* V2PtSi2 (P4/mbm, #127): r²SCAN N(E) within ~0.2 eV of E_F 0.791 states/eV per atom
* ZnMg2 (I4/mcm): WC N(E) within ~0.2 eV of E_F 0.380 states/eV per atom